crystal & case & functional & remark & result \\
\hline
Pt$_{2}$Si contact to GaN(000$\bar{1}$) & - & r2SCAN with HSE06 band edges & this method failed its lab check & n-type Schottky barrier height 1.02 eV; p-type Schottky barrier height 2.13 eV \\
cubic Ir(110)/orthorhombic perovskite LaCrO3(001) junction & - & r2SCAN+rVV10 & this method failed a lab check: work of separation & work of separation (WoS) 2.34 J/m^2 \\
polar orthorhombic ZrO$_{2}$(110)/PbSe(110) interface & - & r2SCAN+rVV10 with HSE06 band edges & - & hole barrier from ZrO$_{2}$ into PbSe -3.01 eV \\
PbSe(110)/RbDyS$_{2}$(10$\bar{1}$4) interface & - & r2SCAN+rVV10 with HSE06 band edges & 4f levels left out & hole barrier from PbSe into RbDyS$_{2}$ 1.18 eV \\
monolayer arsenene on Sb(01-12) & - & r2SCAN+rVV10 with HSE06 band edges & this method failed a lab check: a barrier's change between two contacts, against spectra & n-type Schottky barrier height 0.699 eV; p-type Schottky barrier height 1.405 eV \\
amorphous Lu0.7Si0.3O1.65 on InGaAs2 & - & dielectric-dependent PBE0 & a learned potential made the glass; this method failed its lab check & calculated gate dielectric bandgap 6.589 eV \\
ZrGe2 on AlGaN2(0001) & - & r2SCAN & - & specific interfacial energy 1.37 J/m^2 \\
LaB$_{6}$(111)/Ca$_{3}$VN$_{3}$(010) interface & - & r2SCAN+rVV10 & - & smallest cross-interface atomic separation 2.51 Å; interfacial dipole 1.66 eV \\
RuO$_{2}$(110)/TiRe(100) interface & - & r2SCAN+rVV10 & - & work of separation (WoS) 6.14 J/m^2; smallest cross-interface atomic separation 1.97 Å; contact potential difference Φ(RuO$_{2}$) − Φ(TiRe) 1.97 eV \\
NiSi$_{2}$(110) contact to Si(110) with boron substituted for silicon at the interface & 1.59 × 10¹⁴ atoms per square centimeter & r2SCAN & a nearly equal site gives another shift; an idealized interface; this method failed its lab check & Schottky barrier height for electrons 0.70 eV; hole Schottky barrier height 0.08 eV \\
crystalline Ti3HfC4 on amorphous HfO2 with 7 O/nm² between them & - & r2SCAN & a learned potential made the glass & Φ$_{m}$,vac (separated metal slab) 5.335 eV \\
interfacial Zr_Ti in Ti$_{5}$Si$_{3}$(10$\bar{1}$1)/Si(001) & 1.69 × 10¹⁴ atoms per square centimeter & r2SCAN & an idealized interface; this method failed its lab check & change in n-type Schottky barrier height (doped − undoped) -0.06 eV \\